First-principles data

Calculations on In2Al6Sb5As3 (No. 156) (-1.5% biaxial strain in the (0001) plane) with HSE06 (remark: doubtful: the run may have ended in a false, metastable or unconverged electronic or spin state) yield a computed band gap of 0.3 eV.